Simulation summary

Compound & Symmetry & Case & Theory & Remark & Result & experiment \\
\hline
Ca$_3$SeC$_3$ & P$\bar{6}$m2 & uniaxial [0001] strain of -1.5% & r²SCAN & - & lowest Γ-point phonon frequency excluding acoustic modes (imaginary reported as negative) 88.37 cm-1 & - \\
SnPbSeTe & P6$_3$mc & in the unit cell of SnCdSeTe & r²SCAN+rVV10+SOC & - & calculated E$_g$ 0.00 eV & - \\
KLiSe & P$\bar{6}$m2 & - & HSE06 & - & calculated minimum direct energy gap 3.272 eV & - \\
MgGa$_2$O$_4$ & Cmcm & - & PBEsol & - & lowest Γ-point phonon frequency excluding acoustic modes (imaginary reported as negative) 52.41 cm-1; orientationally averaged electronic relative permittivity ε$_r$,∞ 4.204; n$_∞$ (orientational average) 2.050 & MgGa2O4 (spinel, Fd-3m): refractive index 1.869 (single crystal, at 800 nm, ellipsometry) \\
ZnNiP & I4/mmm & - & r²SCAN & - & E$_{form}$ -0.35 eV per atom & - \\
HfSi3C4 & R3m & - & PET-OMAD-S (machine-learned potential) & doubtful: the cell is unstable against strain in DFT & elastic constant C$_{11}$ 363.6 GPa; elastic constant C$_{12}$ 108.8 GPa; elastic constant C$_{13}$ 75.84 GPa; elastic constant C$_{33}$ 430.5 GPa; elastic constant C$_{44}$ -21.44 GPa & - \\
ZrCuSn & P6$_3$mc & +1.5% (0001) biaxial strain, out-of-plane dimension fixed & PBEsol & - & calculated E$_g$ 0.00 eV & - \\
Pb2AuI7 & P-1 & - & MACE-MPA-0+D3(BJ) (machine-learned potential) & - & bulk modulus B$_0$ 15 GPa & - \\
NaSr$_2$LaTe$_4$ & P2/m & - & RS-DDH+SOC & - & calculated E$_g$ 1.67 eV & - \\
YHf$_2$N$_3$ & I4/mmm & - & rev-vdW-DF2 & - & cell volume per atom 12.4 A^3/atom & - \\
Na$_2$TaNbO$_6$ & Imm2 & - & SOGGA & doubtful: it includes the strain energy of another functional's geometry & E$_{form}$ -2.58 eV per atom & - \\
Li$_2$TaBiO$_6$ & R3 & +1.5% (0001) biaxial strain, out-of-plane dimension fixed & r²SCAN & - & calculated minimum direct energy gap 2.178 eV & - \\